Q: What does HSE06 on r²SCAN geometries give for an O atom (bonded to 1 In, 1 Ga and 2 Zn; 3.15 Å from the defect) at interstitial H (charge -1; as H on metal; nearest metals Ga at 1.6 Å, Ga at 2.0 Å, In at 2.6 Å, Zn at 3.5 Å and Zn at 3.5 Å) in amorphous InGaZnO4 generated with a cooling rate of 270 K/ps (remark: such values missed their lab check; a learned potential made the glass; usually not the lowest form at this charge; the sign means little, as η is near 1)?
A: The ¹⁷O quadrupolar coupling constant C_Q is -1.62 MHz.